Calculations on a sheet of In2SeS (+2.4% uniaxial strain along a shortest lattice vector) with PBE (remark: doubtful) yield an electron affinity (EA) of 4.69 eV. Calculations on an ultrathin sheet of MoSe2 (uniaxial strain ε_yy = +2.4%, y in-plane and ⊥ shortest lattice vector) with PBE yield an electron affinity (EA) of 4.00 eV. With HSE06, we obtain for a sheet of Si3C5 (remark: doubtful) an electron affinity (EA) of 3.80 eV. Calculations on an ultrathin sheet of WSSe (uniaxial strain ε_yy = +3%, y in-plane and ⊥ shortest lattice vector) with PBEsol yield an electron affinity (EA) of 3.86 eV. With r2SCAN, we obtain for a sheet of TiSnS4 (+3% biaxial strain in its plane) an electron affinity (EA) of 6.39 eV. Calculations on an ultrathin sheet of BN with RPBE yield an electron affinity (EA) of 1.17 eV. Calculations on a sheet of Bi2ScIn3Sb2Te12 (+3% biaxial strain in its plane) with PBE yield an electron affinity (EA) of 5.00 eV. Calculations on an ultrathin sheet of W3S4Se2 (uniaxial strain of -3% parallel to the shortest primitive vector) with PBE (remark: doubtful) yield an electron affinity (EA) of 3.29 eV. With PBEsol, we obtain for an ultrathin sheet of Sn2GeZnO4 (remark: doubtful) an electron affinity (EA) of 2.38 eV. Calculations on an ultrathin sheet of CdI2 (biaxial in-plane strain ε = +3%) with r2SCAN yield an electron affinity (EA) of 3.87 eV. With HSE06, we obtain for a sheet of PtAsF (+3% uniaxial strain in its plane, at right angles to a shortest lattice vector) (remark: doubtful) an electron affinity (EA) of 4.08 eV. With HSE06@PBE, we obtain for an ultrathin sheet of PbO (ε_yy = +3%, other strain components zero, y in-plane and ⊥ shortest lattice vector) an electron affinity (EA) of 1.93 eV. Calculations on an ultrathin sheet of ZnSn3O4 with PBE (remark: doubtful) yield an electron affinity (EA) of 2.72 eV. With HSE06@PBE, we obtain for a sheet of BiSbSTe2 (remark: doubtful) an electron affinity (EA) of 3.94 eV. With PBE, we obtain for an ultrathin sheet of GaSe (biaxial in-plane strain ε = -0.8%) an electron affinity (EA) of 3.83 eV. With PBEsol, we obtain for an ultrathin sheet of CdCl2 (uniaxial strain ε_yy = +2%, y in-plane and ⊥ shortest lattice vector) an electron affinity (EA) of 3.95 eV. With PBE+rVV10L, we obtain for an ultrathin sheet of In6TeSSe4 (uniaxial strain ε_yy = +0.8%, y in-plane and ⊥ shortest lattice vector) (remark: doubtful) an electron affinity (EA) of 4.39 eV. With PBE, we obtain for an ultrathin sheet of ordered GaTe0.5Se0.5 (remark: doubtful) an electron affinity (EA) of 4.35 eV. With HSEsol, we obtain for an ultrathin sheet of HfSSe (remark: doubtful) an electron affinity (EA) of 4.83 eV. Calculations on an ultrathin sheet of SnO with PBEsol yield an electron affinity (EA) of 2.52 eV. With PBE, we obtain for an ultrathin sheet of Bi2Te3 (biaxial in-plane strain ε = +1%) an electron affinity (EA) of 4.64 eV. With PBE, we obtain for an ultrathin sheet of PtSe2 an electron affinity (EA) of 4.36 eV. With PBE, we obtain for an ultrathin sheet of Pt3SeS5 (biaxial in-plane strain ε = +2.25%) (remark: doubtful) an electron affinity (EA) of 4.77 eV. Calculations on an ultrathin sheet of Mg2SnBr6 (biaxial in-plane strain ε = -0.8%) with PBE yield an electron affinity (EA) of 3.34 eV.